Computed values

## SrCuF3 [P2/m]
mBJ results
average electron effective mass: 1.07 m₀